Simulation summary

1. Ga6Al2P5Sb3 (R3m), neutral Ga antisite on the Al site (site 2 of 2), vs. pure elements, 48 atoms/cell: PET-OMAD-S (machine-learned potential) formation enthalpy 0.01 eV
2. FeAl2 (Fd-3m), neutral Al vacancy (12-fold site), aluminum-rich, 24 atoms/cell: SCAN+rVV10 (remark: doubtful: it includes the strain energy of another functional's geometry) formation enthalpy 2.53 eV
3. TiCo2NiSi2 (Pmn21), neutral Ni antisite on the Ti site, vs. pure elements, 24 atoms/cell: r2SCAN formation enthalpy 1.27 eV
4. Y2Pt5Cu5 (Pmmm), neutral Y antisite on the Pt site (next to 4 Cu, 5 Pt and 3 Y), vs. pure elements, 24 atoms/cell: SevenNet-0 (machine-learned potential) formation enthalpy 0.34 eV
5. Ca3Pt3Cu (Cmcm), neutral Cu vacancy, 42-atom cell, from the pure elements: GAM (remark: doubtful: it includes the strain energy of another functional's geometry) formation enthalpy 0.45 eV
6. SiSbSe3, neutral Se vacancy in a sheet, vs. pure elements, 30 atoms/cell: PBEsol formation enthalpy 1.77 eV
7. TiIr2In (I4/mmm), neutral Ti antisite on the Ir site, vs. pure elements, 32 atoms/cell: SevenNet-l3i5 (machine-learned potential) formation enthalpy 0.84 eV
8. ZrTi5C6 (P-3m1), neutral C vacancy (site 2 of 3), vs. pure elements, 48 atoms/cell: HSE06 (remark: doubtful: it includes the strain energy of another functional's geometry) formation enthalpy 0.97 eV
9. VRu2Zn (Fm-3m), neutral vanadium vacancy, vs. pure elements, 32 atoms/cell: PBEsol formation enthalpy 4.14 eV
10. Ag2SnSbTe4 (P2/m), neutral Ag vacancy (site 1 of 2), vs. pure elements, 32 atoms/cell: r2SCAN formation enthalpy 0.08 eV
11. WTi7Si5Ge3 (Pm), neutral Ti vacancy (site 3 of 7), 32-atom cell, from the pure elements: PBEsol formation enthalpy 2.11 eV
12. W3Mo (P4/mmm), neutral Mo antisite on the W site (next to 4 Mo and 4 W), tungsten-rich, 32 atoms/cell: r2SCAN formation enthalpy 0.03 eV
13. LiSr2AgO4 (P4/mmm), neutral Ag-on-Li antisite, 32-atom cell, from the pure elements: PBEsol formation enthalpy 3.19 eV
14. GaAl3Sb4 (Pmm2), neutral Sb antisite on the Al site (site 2 of 2), vs. pure elements, 32 atoms/cell: MACE-MPA-0 (machine-learned potential) formation enthalpy 1.16 eV
15. Y2Ni4Ga3Si (P-4m2), neutral Ga antisite on the Ni site (site 1 of 3), vs. pure elements, 30 atoms/cell: r²SCAN+rVV10 formation enthalpy -0.16 eV
16. Pd5AuCu2 (I4/mmm), neutral C interstitial defect, vs. pure elements, 32 atoms/cell: HSE06 (remark: doubtful: it includes the strain energy of another functional's geometry) formation enthalpy 0.80 eV
17. Au6Ag2Ge (Cmmm), neutral Ag antisite on the Au site (next to 2 Ag, 7 Au and 2 Ge), vs. pure elements, 27 atoms/cell: HSE06 (remark: doubtful: it includes the strain energy of another functional's geometry) formation enthalpy -0.12 eV
18. Hf3Ti2S4Se6, neutral Hf antisite on the Ti site (next to 4 S and 2 Se) in a sheet, vs. pure elements, 30 atoms/cell: rev-vdW-DF2 (remark: doubtful: it includes the strain energy of another functional's geometry) formation enthalpy -0.95 eV
19. WMoS3Se (Cm), neutral native Mo interstitial, vs. pure elements, 36 atoms/cell: LDA (remark: doubtful: it includes the strain energy of another functional's geometry) formation enthalpy 3.49 eV
20. HfPdNiAl (P-3m1), neutral native Al interstitial, vs. pure elements, 32 atoms/cell: MACE-MPA-0 (machine-learned potential) (remark: doubtful: a label or description may not fit the structure that was computed) formation enthalpy -0.15 eV
21. NbWMo14 (P4/mmm), neutral Mo vacancy (site 4 of 5), vs. pure elements, 32 atoms/cell: r2SCAN formation enthalpy 3.53 eV
22. CaMg2Rh (Cmcm), neutral Mg vacancy, vs. pure elements, 32 atoms/cell: optB88-vdW (remark: doubtful: it includes the strain energy of another functional's geometry) formation enthalpy 1.66 eV
23. ScHfPd6 (P63/mmc), neutral Pd vacancy (site 1 of 2), vs. pure elements, 32 atoms/cell: r2SCAN formation enthalpy 1.90 eV
24. Pd2Ni2AgIn5 (P3m1), neutral In vacancy (site 5 of 5), 30-atom cell, from the pure elements: r²SCAN+rVV10 formation enthalpy 2.52 eV